First-principles data

HISS predicts that oxygen vacancy, amorphous InGaZnO$_{4}$, 270 K/ps cooling (model 8 (168 atoms/cell)) (remark: a learned potential made the glass; not checked against measurements; corrected for the glass's own relaxation) has a percolation barrier for migration, referenced to the deepest site, charge +2 of 1.27 eV.
HSE06 (relaxed in HSE06) predicts that H interstitial in 1:2:1 (In:Ga:Zn) amorphous In-Ga-Zn oxide (model 7 (171 atoms/cell)) (remark: a learned potential made the glass; the activation energy is too high, to judge by measurements) has a percolation barrier for migration, referenced to the deepest site, charge +1 of 1.29 eV.